[PBE] monoclinic RuPt5Ge2Si (space group Pm, monoclinic), +2% biaxial strain parallel to (100): unit-cell parameter a = 6.261 Å, b lattice parameter = 3.830 Å, length of lattice vector c = 6.597 Å, D_calc = 14.79 g cm⁻³, average nearest-neighbor distance ⟨dNN⟩ = 2.443 Å, d_min(Si–first shell) = 2.353 Å